Simulation summary

Crystal	Space group	Case	Functional	Remark	Result
IrMnHfGe	F4̄3m	-	DFT-PBEsol	without LO-TO splitting	top optical phonon 229 cm-1
Zr2V2B3	C2/m	-	MACE-MPA-0 (machine-learned potential)	-	volume 14 Å³/atom
TiZr₃C₂Ge₂	P3m1	-	SOGGA11	-	density of states within about 0.2 eV of the Fermi level 0.408 states/eV per atom
PtPu	Pm3̄m	-	MACE-MPA-0 (machine-learned potential)	-	shear modulus (Hill average) 17.00 GPa; Young's modulus (Hill average) 48.37 GPa; energy relative to the Cmcm structure 48.90 meV/atom; Poisson's ratio (Hill average) 0.422; longitudinal speed of sound in a polycrystal 2.755 km/s; transverse speed of sound in a polycrystal 1.009 km/s
CsPH	C2/m	cell parameters taken from CsAsH	PET-MAD-S 1.6 (machine-learned potential)	-	shear modulus (Hill average) 4.60 GPa; Young's modulus (Hill average) 11.50 GPa; Poisson's ratio (Hill average) 0.250; longitudinal speed of sound in a polycrystal 2.105 km/s; transverse speed of sound in a polycrystal 1.215 km/s; elastic Debye temperature 130.3 K
GaZnU	P6₃/mmc	-	DFT-HSE06	-	density of states within about 0.2 eV of the Fermi level 0.468 states/eV per atom; spin polarisation near the Fermi level -5.09 %; largest spin moment on one atom 2.438 μB
Pt₇Co₆Fe	C2/m	(001) biaxial strain, ε = +3%	PET-OMat-S (machine-learned potential)	-	energy relative to the unstrained cell 21.17 meV/atom; mean in-plane stress, positive in tension 8.143 GPa
CsS3	P-1	-	DFT-HSE06	-	calculated band gap 2.6 eV
Au2SnBi	Cm	-	DFT-PBEsol	-	volume 24 Å³/atom
RuTa₂	P3̄m1	-	DFT-HSE06	-	density of states within about 0.2 eV of the Fermi level 0.254 states/eV per atom
CdCu₂GeSeS₃	P1	P1 ordered phase, 50% dissimilar pairs	DFT-PBEsol	-	volume 20 Å³/atom
Be₂MgS₃	Cc	-	DFT-PBEsol	-	volume 17 Å³/atom
Nb4O5	P42/nmc	-2.4% biaxial strain in the (110) plane	MGGAC	-	density of states within about 0.4 eV of the Fermi level 0.242 states/eV per atom
In₂YRbBr₆	R3	cell parameters taken from RbYIn₂Cl₆	DFT-HSE06	-	mean distance to the nearest neighbour 2.890 Å; mean distance from the Br site to its first shell of neighbours 2.768 Å
Hg₄Mg₃Se₂Te₅	R3m	at 2 GPa	DFT-PBEsol	-	volume 31 Å³/atom
SnAu2SbBi2	Cm	at 3 GPa	PET-OMAD-S (machine-learned potential)	doubtful	volume 26 Å³/atom
Sc₂SnSe₂Te₂	P1	-	DFT-HSE06	-	energy relative to the Imm2 order 9.170 meV/atom
Zn₂Ni₂NbTi	P3̄m1	(0001) biaxial strain, ε = -0.75%	DFT-r2SCAN	-	volume 13 Å³/atom
FeSbO₄	I4₁/a	at 6 GPa	DFT-r2SCAN	-	largest spin moment on one atom 3.974 μB
CuHfF6	R-3	-	vdW-DF-cx	-	net moment 0.1 μB/atom
Ga₂IrSc₅	I4/mmm	cell parameters taken from Ti₅IrGa₂	DFT-r2SCAN	-	mean distance to the nearest neighbour 2.697 Å; mean distance from the Sc site to its 14 nearest neighbours 2.903 Å
SnZnNa₂SSe₃	Cm	-	DFT-PBEsol	-	mean distance from the Zn site to its 4 nearest neighbours 2.434 Å
Bi₂SbSe₄	Imma	cell parameters taken from Bi₂SbTe₄	DFT-r2SCAN	-	mean distance to the nearest neighbour 3.042 Å; mean distance from the Se site to its first shell of neighbours 3.101 Å
MnH₂	I4/mmm	-	DFT-HSE06	not the ground state	net moment 0.0 μB/atom
ReRa₂AgO₆	Fm3̄m	-	DFT-PBEsol	doubtful	hole mass (harmonic mean over directions) 0.644 m_e
Ni₄MnY₂As₃	P4̄m2	-	DFT-r2SCAN	-	net moment 0.4 μB/atom
CsSb	P21/c	-	DFT-PBEsol	-	mean electron mass 0.40 m_e
Al2O	I41/amd	on the lattice of Sc2O	OFR2	-	calculated band gap 0.0 eV
Ti₈AgNiPt₂	P2/m	-	DFT-PBEsol	-	energy of formation -0.4 eV/atom
Nb4VRh5	P4/mmm	-	DFT (LDA)	doubtful: it includes the strain energy of another functional's geometry	energy of formation -0.4 eV/atom
RhRuMnGe	F4̄3m	-3% equibiaxial strain in (001), other strain components zero	DFT (LDA)	-	density of states within about 0.2 eV of the Fermi level 0.563 states/eV per atom; mean Fermi velocity 2.255 10⁵ m/s; spin polarisation near the Fermi level 86.99 %; largest spin moment on one atom 3.058 μB; magnetocrystalline anisotropy (positive for an easy axis) 0.037 meV/atom; magnetocrystalline anisotropy per volume (positive for an easy axis) 0.480 MJ/m³
W₃S₂Se₄	P3m1	+1% axial strain in the [112̄0] direction	HSE06+D3	-	mean electron mass 0.36 m_e